Computed values

Ti3IrN (Imma) / r2SCAN / interband ε2 (3 eV): 17 / interband ε2 (5 eV): 9.8